DFT results

Q: What does optB88-vdW//rev-vdW-DF2 give for AlH₃(N(CH₃)₃) on the Cl-covered Mo(110) surface (8.0 Cl nm⁻²) (surface cell area 1.12 nm²) (remark: the same calculation in rev-vdW-DF2 missed its lab check on clean surfaces; the layer rearranges into a higher form than its reference, and a lower one may exist; it may split as it lands)?
A: The adsorption energy, with more negative values meaning stronger binding is -1.75 eV.

Task: estimate the ωB97M-V//r²SCAN+rVV10 result for H₂ adsorption on GaN(0001) covered by NH₂ on 0.75 and NH₃ on 0.25 of the top Ga atoms (intact molecule, surface coverage 0.95 nm^-2) (remark: not checked against measurements; the slab has an unscreened polarization field).
Answer: E_ad (negative values indicate attraction to the surface) -0.06 eV

Task: estimate the optB88-vdW//rev-vdW-DF2 result for Al(C2H5)3 adsorbed on Al/Sc-terminated Al3Sc(111) precovered with 2.5 (MeCp) per nm² (surface cell area 2.03 nm²) (remark: the same calculation in rev-vdW-DF2 missed its lab check on clean surfaces; the surface itself rearranges; may include a further rebuilding of the surface).
Answer: adsorption energy, with more negative values meaning stronger binding -1.07 eV

Q: What does ωB97M-V//r²SCAN+rVV10 give for HCOOH adsorbed on bare Si0.5Ge0.5(100), with buckled dimers (p(2×2)) (coverage 0.82 per nm², intact) (remark: the same calculation in r2SCAN+rVV10 missed its lab check; one random arrangement of the alloy)?
A: The E_ad (negative values indicate attraction to the surface) is -1.24 eV.